Calculated properties

With HSE06-D3(BJ)//r2SCAN+rVV10, we obtain for the reaction Se (adatom) + Si (top layer) → Se (top layer) + Si (adatom) (an adatom's exchange into the top layer) on clean Si₀.₇₅Ge₀.₂₅(001)-(2×1) surface, pseudomorphically strained to Si (−1.0% strain) (2.36 nm² cell) (remark: not checked against measurements; a bare dimer is flat rather than buckled in some state; one random arrangement of the alloy) a reaction barrier of 1.62 eV and a ΔE‡_rev of 1.19 eV.

Calculations on a Br atom (bonded to Ti of the surface; one of 2 alike) of reacted SiBr4 (split into Br2Si (on Si and Ti) and 2 × Br (on Ti)) on bare C54-TiSi2(001) (coverage 0.64 per nm²) with PBEsol ΔSCF on r2SCAN+rVV10 geometries (remark: its lab check passed, but had no case like this; the thin slab distorts; the surface is metastable, as it has a lower form; other products may be lower) yield a Br 3d5/2 core-level binding energy relative to EF (calibrated against one experimental peak) of 68.42 eV.

With B3LYP-D4/C-PCM, we obtain for transition state 3 for Si-N bond scission of Si(NH₂)₂(OH)-NHSiH₃ (cluster model of Si3N4) by H2O in water (6 further explicit waters, in pure water, associative path; at this point: 2 H transfers) a Si(central)–N(leaving) bond length of 1.733 Å and a magnitude of the imaginary wavenumber of 801 cm⁻¹.

With r2SCAN+rVV10, we obtain for the band of the rock of NH2 bonded to Si (the higher in wavenumber of 2 such; 4 modes per cell) at the reacting site after the step N-MoF5* + N2H4 → N-MoF4(NHNH2)* + HF (earlier: MoF6 binds at N-H and loses F as HF; one surface proton had also moved) on NH₂/NH-terminated β-Si₃N₄(0001) (6.0 NH₂ nm⁻², 6.0 NH nm⁻²) (1.5 nm² cell) (remark: not checked against measurements; the product may have lower forms) a per-cell infrared absorption intensity for light polarized normal to the surface of 27 km/mol.

With harmonic transition-state theory on rev-vdW-DF2, we obtain for the dissociation of adsorbed SiHCl₃ into adsorbed SiCl₃ and H on Br-covered, Si-terminated tetragonal WSi₂(112) (6.4 Br nm⁻²) (1.24 nm² cell) (remark: this method missed its lab check on clean surfaces' barriers; the surface itself rearranges; the layer has a lower arrangement that the search missed; the barrier may be too high, as the path starts above the reactants' lowest state; the layer rearranges into a higher form than its reference, and a lower one may exist; may be too fast, as any rise to the separated fragments isn't counted) a log10 of the forward rate constant in s⁻¹ at 200 °C of -4.0, a log10 of the forward rate constant in s⁻¹ at 300 °C of -1.2 and a log10 of the forward rate constant in s⁻¹ at 400 °C of 0.8.

Calculations on Cr substituting for Mg in MgO (Fm-3m, cubic) (charge 0, spin 2, about D4h symmetry, nucleus: O with 1 Cr at 2.07 Å and 5 Mg at 2.12 to 2.13 Å, 2.07 Å from the atom with the most spin, mean of 2 alike) with r2SCAN on HSE06 geometries yield a CQ(¹⁷O) of -1.31 MHz and a spin density integrated over the atom's Voronoi cell of 0.034 electrons.

Calculations on SiH(CH₃)₃ adsorbed on Mo(110) with a precoverage of 2.9 (CH₃)₃CN nm⁻² (1.75 nm² cell) with RPBE//rev-vdW-DF2 (remark: the same calculation in rev-vdW-DF2 missed its lab check on clean surfaces; an adsorbed state may be short-lived; it may split as it lands; the clean surface's cell may differ in width) yield a change in adsorption energy relative to the clean surface (positive = weaker binding) of 0.00 eV.

With TASK on r2SCAN geometries, we obtain for GaN (hexagonal, P63mc) with 6.25% P occupancy on the N site (2.7×10²¹ cm⁻³) (periodic array of neutral dopants, at the undoped r2SCAN lattice, no spin-orbit coupling) (remark: not checked against measurements; the valence band edge is ill-defined) a ΔE on doping of the lowest split VBM level of -0.250 eV, a lowest-sublevel spectral weight of the split valence band edge Ev of 54 %, a ΔE on doping of the 2nd-lowest split VBM level of 0.837 eV and a spectral weight w of the second-lowest-lying state split from the VB edge of 39 %.

Calculations on the band of the torsion of CH3 bonded to N (one mode per cell) at the reacting site after the step SiMe3* → SiMe2* + Me* (earlier: SiMe3(NMe2) dissociates at its bond to NMe2) on pristine Al(111) (1.1 nm² cell) with r2SCAN+rVV10 (remark: not checked against measurements; the product may have lower forms) yield a per-cell infrared absorption intensity for light polarized normal to the surface of 0.2 km/mol.

Calculations on the aqueous cleavage of the Si-O bond of Si-OH at a corner of the cage Si4O6, whose other corners bear H (a cluster model of SiO2) by acid hydrolysis with H3O⁺ (3 further explicit waters, etchant at 1 mol/L, associative path) with ωB97M-V/C-PCM//B3LYP-D4 (remark: this method missed its lab check; the change with temperature is unreliable; probably too high, as the hydronium must stay beside the bond) yield a log10(k_Eyring/s⁻¹) per bond at 80 °C with 1 mol/L etchant of -1.2 and a log10(k_Eyring/s⁻¹) per bond at 160 °C with 1 mol/L etchant of -0.5.

With r2SCAN ΔSCF on r2SCAN+rVV10 geometries, we obtain for a C atom (bonded to 3 H and C; C-C 1.52 Å) of intact adsorbed Ru(EtCp)2 on amorphous HfO₂ surface with F at an areal density of 6.7 atoms/nm² (coverage 0.84 per nm²) (remark: not checked against measurements; one small patch, and a learned potential made the glass; the surface is metastable, as it has a lower form) a core-level C 1s binding-energy shift (relative to C bonded to 3 H and C in gaseous Ru(EtCp)2) of -0.27 eV, an initial-state part of the C 1s shift (relative to C bonded to 3 H and C in gaseous Ru(EtCp)2) of 0.59 eV and a final-state (screening) part of the C 1s shift (relative to C bonded to 3 H and C in gaseous Ru(EtCp)2) of -0.86 eV.

With harmonic transition-state theory on r2SCAN+rVV10//rev-vdW-DF2, we obtain for the elementary step BHOC(CH₃)(CHC(CH₃)(O))(ads) → acac(ads) + BH(ads) on the Rh(100) surface (acac: acetylacetonate) (remark: the same calculation in rev-vdW-DF2 missed its lab check on barriers; a lower path, on which other bonds change too, may exist; the barrier may be far too high, as the path may not begin at the reactant's lowest pose; further bonds break past the saddle) a log10 of the reverse rate constant in s⁻¹ at 300 °C, per site at unit coverages of 2.0.

With r2SCAN+rVV10 on rev-vdW-DF2 geometries, we obtain for an ordered monolayer of the phosphonic acid C18H39O3P (R-PO(OH)2 → RPO3H* + ½ H2, R = octadecyl) on uncoated TiN(100) substrate (4.48 molecules per nm², 2 per cell) (remark: not checked against measurements) a reaction energy per molecule relative to the uncoated surface and gas-phase molecules (negative = favorable) of -4.93 eV and a φ (uncoated substrate) of 2.78 eV.

With r2SCAN+rVV10 on r2SCAN geometries, we obtain for an excess Ni atom in non-crystalline Al₃O₃N (charge +1, Fermi level at mid-gap, mean over cells' lowest sites) (remark: not checked against measurements; a learned potential made the glass; the glass settled further in some cells) an insertion energy relative to bulk Ni of 1.77 eV and an E_sol vs. isolated Ni atom of -3.08 eV.

With rev-vdW-DF2, we obtain for the reaction Ni(iPr-dad)2(g) + 2 H2(g) + 2 SiH4(g) → NiSi2(s) + 8 C2H4(g) + 4 NH3(g) (iPr-dad: 1,4-diisopropyl-1,4-diazabutadiene) (remark: this method missed its lab check, putting depositions too far uphill) a reaction energy without zero-point or thermal corrections of 1.65 eV, a free energy of reaction, ΔGr, at 200 °C and a partial pressure of 1 bar for each gas of -3.91 eV, a free energy of reaction, ΔGr, at 300 °C and a partial pressure of 1 bar for each gas of -5.13 eV and a free energy of reaction, ΔGr, at 400 °C and a partial pressure of 1 bar for each gas of -6.32 eV.

Calculations on the etch step (*Si)3CH + NF2(g) → (*Si)3C• + NHF2(g) (NF2• taking H) on H-terminated 4H-SiC(000-1) (one H per surface C atom) (0.98 nm² cell) with r2SCAN+rVV10 (remark: on the hexagonally stacked one of this polytype's two terraces) yield a highest occupied energy level of the slab relative to vacuum after the reaction step and removal of any gaseous product of -4.19 eV, an E_LUMO of the reacted slab (E_vac = 0, any gas product removed) of -3.00 eV and a change in perpendicular dipole moment per cell from the starting surface to the end of the step (positive towards the vacuum, any evolved gas removed) of -0.06 e Å.

With r2SCAN ΔSCF on HSE06 geometries, we obtain for an O atom (bonded to 1 Ga at 1.91 Å, 1 Zn at 1.94 Å and 1 In at 2.24 Å; 3.0 Å from the defect's centre; 2.6 Å into the amorphous In3GaZn2O8 from the interface) at an O vacancy with added N (charge +1; 0.1 Å into the amorphous In3GaZn2O8 from the interface) in a stack of amorphous Al₂O₃/amorphous In₃GaZn₂O₈ heterostructure (remark: atoms' shifts narrowly missed their lab check; one small model of the interface) an O 1s chemical shift from the average binding energy in the bulk-like region of the amorphous In₃GaZn₂O₈ in the absence of the defect of 0.32 eV.

With HSE06 on r2SCAN geometries, we obtain for an O vacancy holding one H (charge 0; as H on metal; the missing O was bonded to 2 Ga and 1 Zn; nearest metals Ga at 1.7 Å, Zn at 2.0 Å, Ga at 2.9 Å, Zn at 3.0 Å and Zn at 3.3 Å) in amorphous Ga-Zn oxide (Ga:Zn = 1:5) (remark: not checked against measurements; a learned potential made the glass; it may ionize in a larger cell; this form is never the stable one in HSE06) a standard deviation σ of the entire In, Ga and H hyperfine pattern in ESR of 1.5 mT, a standard deviation of the full EPR spectrum due to In, Ga and H hyperfine splittings excluding the largest-contributing nucleus of 1.1 mT and a normalized participation ratio of the spin density (~150-atom cell) of 0.032.

Calculations on Cr substituting for Ti in anatase TiO₂ (charge +2, spin 1, about Cs symmetry, nucleus: Ti with 6 O at 1.86 to 2.02 Å, 3.0 Å from the atom with the most spin, mean of 2 alike) with hybrid DFT (HSE06) (remark: hardly checked against measurements for such a metal; a lower, rearranged state exists; the ground state is unsure) yield a ⁴⁷Ti isotropic hyperfine coupling constant of -3.40 MHz and an axial component of the ⁴⁷Ti hyperfine tensor, (A∥ − a_iso)/2 of -0.34 MHz.

Calculations on N substituting for O next to N substituting for O in θ-Al₂O₃ (C2/m, monoclinic) (charge +1, spin 1/2, on the O site with 3 Al at a mean 1.79 Å and the O site with 3 Al at a mean 1.79 Å, about C2h symmetry, nucleus: O with 3 Al at 1.75 to 1.89 Å, 2.98 Å from the atom with the most spin, mean of 4 alike) with PBEsol on HSE06 geometries (remark: this charge is never the stable one) yield a ¹⁷O isotropic hyperfine coupling constant of -3.29 MHz, an A_dip(¹⁷O) (A∥ = A_iso + 2A_dip) of -2.62 MHz, a CQ(¹⁷O) of 4.04 MHz and a spin density integrated over the atom's Voronoi cell of 0.015 electrons.

Calculations on the reaction Ru(CH3)Cp(CO)2* → Ru(CH3)Cp(CO)* + CO* on Ru(0001) precovered with 6.3 CH3 per nm² (1.59 nm² cell) with harmonic transition-state theory on rev-vdW-DF2 (remark: this method missed its lab check on clean surfaces' barriers; the layer rearranges into a higher form than its reference, and a lower one may exist; the search may have missed a lower arrangement of the layer; may be too fast, as any rise to the separated fragments isn't counted) yield a log10 of the forward rate constant in s⁻¹ at 200 °C of 9.1, a log10 of the forward rate constant in s⁻¹ at 300 °C of 9.7 and a log10 of the forward rate constant in s⁻¹ at 400 °C of 10.2.

With optB86b-vdW on r2SCAN geometries, we obtain for vacancy-mediated K diffusion in MoSi₂ (I4/mmm, tetragonal) (on Si's site, paired with a vacancy of Si) (remark: not checked against measurements; activation energies built on it missed their lab check) an in-plane migration barrier, (001) plane of 1.36 eV, an upper-bound activation energy for migration in three dimensions of 2.08 eV and an energy of the highest solute–vacancy exchange transition state above the lowest-energy solute–vacancy pair of 0.25 eV.

Calculations on Ce substituting for B in Al₇BN₈ (Cm, monoclinic) (an ordered alloy) with DD-RSH-CAM (remark: not checked against measurements) yield a most positive stable charge of 1 e.

With r2SCAN on HSE06 geometries, we obtain for C substituting for B next to C substituting for N in c-BN (charge +1, spin 1/2, about Cs symmetry, nucleus: N with 4 B at 1.54 to 1.59 Å, 2.59 Å from the atom with the most spin, mean of 2 alike) (remark: in a test radical the isotropic part was over 25% off the all-electron value) an a_iso(¹⁴N) of 4.70 MHz and a nitrogen-14 anisotropic hyperfine parameter (A∥ − a)/2 of 2.98 MHz.